Relaxed structures from a DFT study of Ga on As's site next to Te on As's site in GaAs (F-43m)

They can include metastable forms, forms that only their symmetry keeps from distorting, and reference structures, such as a clean host or a free molecule. Many lattices were held, and may come from another functional. Learned potentials proposed many of the starting structures, and made any amorphous part.

A supercell with the defect (106 As, 109 Ga and 1 Te atoms, net moment 1 μB), relaxed in HSE06:
216
Lattice="0 0 -17.0037 17.0042 0 0 0 -17.0043 0" pbc="T T T"
Ga 0.006 -11.33 -17.001
Ga 2.853 -8.491 -16.987
Ga 14.167 -8.503 -16.998
As 4.277 -1.443 -15.654
As 1.403 -15.571 -15.618
As 7.094 -15.578 -15.593
As 12.734 -15.571 -15.593
As 4.251 -12.752 -15.595
As 9.921 -12.751 -15.59
As 15.587 -12.752 -15.589
As 1.421 -9.914 -15.585
As 7.1 -9.937 -15.59
As 12.75 -9.922 -15.584
As 4.284 -7.109 -15.563
As 9.918 -7.087 -15.588
As 15.578 -7.087 -15.566
Ga 1.513 -4.254 -15.587
As 7.082 -4.255 -15.592
As 12.747 -4.253 -15.59
As 9.917 -1.418 -15.59
As 15.524 -1.383 -15.606
Ga 16.8 -3.082 -14.399
Ga 2.955 -16.918 -14.308
Ga 14.13 -16.993 -14.174
Ga 0.006 -14.16 -14.172
Ga 5.683 -14.158 -14.179
Ga 11.326 -14.164 -14.171
Ga 2.841 -11.329 -14.173
Ga 8.508 -11.344 -14.173
Ga 14.17 -11.336 -14.168
Ga 0.011 -8.5 -14.154
Ga 5.691 -8.523 -14.175
Ga 11.322 -8.514 -14.17
Ga 2.797 -5.692 -14.198
Ga 8.498 -5.672 -14.172
Ga 14.134 -5.691 -14.152
Ga 5.662 -2.838 -14.173
Ga 11.328 -2.839 -14.174
Ga 8.503 0.001 -14.175
As 4.269 -15.575 -12.751
As 9.916 -15.586 -12.754
As 15.557 -15.563 -12.769
As 7.093 -12.752 -12.752
As 1.415 -12.744 -12.756
As 12.745 -12.748 -12.755
As 4.258 -9.922 -12.75
As 15.585 -9.921 -12.753
As 7.1 -7.103 -12.751
As 4.289 -4.312 -12.762
As 9.913 -4.256 -12.754
Te 1.379 -1.469 -12.801
As 7.09 -1.425 -12.761
As 12.735 -1.413 -12.751
As 9.915 -9.93 -12.75
As 1.44 -7.122 -12.726
As 12.728 -7.11 -12.743
As 15.513 -4.277 -12.707
Ga 0 -5.697 -11.356
Ga 11.326 -17.001 -11.333
Ga 2.831 -14.16 -11.346
Ga 8.502 -14.172 -11.336
Ga 14.152 -14.153 -11.33
Ga 5.669 -11.339 -11.337
Ga 11.333 -11.336 -11.332
Ga 17 -11.333 -11.331
Ga 2.834 -8.527 -11.313
Ga 8.507 -8.511 -11.331
Ga 14.168 -8.508 -11.332
Ga 5.699 -5.686 -11.322
Ga 11.326 -5.673 -11.33
Ga 8.503 -2.839 -11.334
Ga 14.126 -2.836 -11.319
Ga 5.683 -0.01 -11.345
Ga 16.897 -16.903 -11.235
Ga 2.957 -2.969 -11.243
As 1.428 -15.565 -9.899
As 7.083 -15.588 -9.922
As 12.749 -15.586 -9.918
As 4.252 -12.759 -9.92
As 9.918 -12.754 -9.918
As 15.584 -12.751 -9.917
As 1.416 -9.938 -9.903
As 7.085 -9.925 -9.918
As 12.752 -9.922 -9.915
As 4.259 -7.097 -9.914
As 9.917 -7.092 -9.912
As 15.585 -7.088 -9.917
As 1.404 -4.284 -9.902
As 7.102 -4.257 -9.905
As 12.733 -4.257 -9.898
As 4.271 -1.413 -9.901
As 9.917 -1.418 -9.919
As 15.559 -1.43 -9.896
Ga 14.153 -16.998 -8.485
Ga 5.669 -14.173 -8.504
Ga 11.333 -14.168 -8.5
Ga 16.997 -14.153 -8.485
Ga 2.835 -11.344 -8.496
Ga 8.502 -11.338 -8.5
Ga 14.168 -11.334 -8.496
Ga -0.001 -8.507 -8.499
Ga 5.672 -8.508 -8.497
Ga 11.339 -8.504 -8.497
Ga 2.841 -5.691 -8.489
Ga 8.509 -5.674 -8.492
Ga 14.169 -5.672 -8.5
Ga 0.007 -2.836 -8.491
Ga 5.686 -2.844 -8.487
Ga 11.325 -2.835 -8.494
Ga 2.832 -0.009 -8.489
Ga 8.502 -0.001 -8.503
As 4.251 -15.587 -7.087
As 9.919 -15.586 -7.085
As 15.583 -15.583 -7.082
As 7.085 -12.755 -7.087
As 12.751 -12.752 -7.083
As 1.417 -12.745 -7.076
As 4.254 -9.924 -7.085
As 9.92 -9.921 -7.083
As 15.585 -9.919 -7.078
As 1.415 -7.095 -7.075
As 7.087 -7.09 -7.082
As 12.755 -7.087 -7.081
As 4.252 -4.257 -7.083
As 9.922 -4.255 -7.083
As 15.587 -4.253 -7.084
As 1.417 -1.42 -7.076
As 7.091 -1.416 -7.081
As 12.744 -1.418 -7.08
Ga 11.334 -17 -5.666
Ga 17.001 -16.999 -5.666
Ga 2.835 -14.163 -5.673
Ga 8.502 -14.169 -5.669
Ga 14.168 -14.164 -5.664
Ga 5.671 -11.337 -5.667
Ga 11.338 -11.334 -5.665
Ga 17.002 -11.329 -5.659
Ga 2.84 -8.507 -5.666
Ga 8.505 -8.504 -5.665
Ga 14.173 -8.5 -5.661
Ga 0.005 -5.666 -5.663
Ga 5.672 -5.674 -5.666
Ga 11.336 -5.671 -5.668
Ga 2.841 -2.838 -5.661
Ga 8.512 -2.836 -5.676
Ga 14.169 -2.832 -5.669
Ga 5.669 0 -5.67
As 1.416 -15.57 -4.268
As 7.085 -15.585 -4.255
As 12.752 -15.581 -4.254
As 4.253 -12.752 -4.254
As 9.92 -12.751 -4.254
As 7.086 -9.92 -4.251
As 4.252 -7.092 -4.252
As 9.923 -7.087 -4.251
As 7.108 -4.256 -4.27
As 12.747 -4.248 -4.257
As 4.258 -1.411 -4.255
As 9.916 -1.413 -4.259
As 15.583 -1.415 -4.256
As 15.587 -12.747 -4.247
As 1.42 -9.915 -4.247
As 12.756 -9.915 -4.248
As 15.591 -7.08 -4.244
As 1.422 -4.251 -4.247
Ga 2.834 -16.983 -2.859
Ga 5.696 -2.839 -2.861
Ga 8.508 -16.999 -2.841
Ga 14.168 -17.001 -2.838
Ga -0.001 -14.169 -2.836
Ga 5.672 -14.167 -2.838
Ga 11.34 -14.164 -2.835
Ga 2.84 -11.332 -2.836
Ga 8.505 -11.334 -2.835
Ga 14.174 -11.329 -2.831
Ga 0.009 -8.492 -2.825
Ga 5.671 -8.503 -2.833
Ga 11.34 -8.501 -2.832
Ga 2.855 -5.657 -2.829
Ga 8.503 -5.673 -2.835
Ga 14.161 -5.663 -2.842
Ga 0.008 -2.818 -2.837
Ga 11.324 -2.835 -2.844
As 4.293 -4.235 -1.453
As 1.439 -1.394 -1.456
As 4.258 -15.585 -1.427
As 9.919 -15.578 -1.424
As 15.586 -15.587 -1.42
As 7.086 -12.751 -1.421
As 1.414 -12.744 -1.426
As 12.758 -12.748 -1.418
As 4.25 -9.917 -1.417
As 9.924 -9.919 -1.42
As 15.592 -9.912 -1.412
As 1.432 -7.069 -1.405
As 7.085 -7.085 -1.418
As 12.756 -7.082 -1.415
As 9.917 -4.253 -1.42
As 15.567 -4.227 -1.434
As 7.099 -1.416 -1.434
As 12.729 -1.407 -1.437
Ga 5.693 -16.999 -0.018
Ga 11.326 -16.999 -0.005
Ga 2.84 -14.158 -0.022
Ga 8.507 -14.162 -0.007
Ga 14.171 -14.17 -0.003
Ga 5.671 -11.334 -0.004
Ga 11.339 -11.336 -0.003
Ga 8.502 -8.505 -0.004
Ga 5.656 -5.674 -0.003
Ga 11.332 -5.669 0
Ga 16.95 -5.67 -0.022
Ga 2.793 -2.886 -0.048
Ga 8.499 -2.837 -0.003
Ga 14.136 -2.817 -0.019
Ga 0.001 -0.026 -0.025
